First-principles data

aqueous [VO(C3H2O4)(OH)(H2O)2], distorted octahedral, singlet, ligand bound by 2 carboxyl O; ligand, in any protonation state: malonate by ωB97M-V/SMD//B3LYP-D4 with no outer waters -> min. Wiberg BO for V–O(carboxyl) 0.48, highest WBI among the bonds from V to the ligand's carboxyl O atoms 0.66, Wiberg bond order between V and the oxo ligand 2.16, V–hydroxido Wiberg BO 1.02, lowest V–H2O bond order (Wiberg) 0.13, largest V–O(water) Wiberg bond index 0.31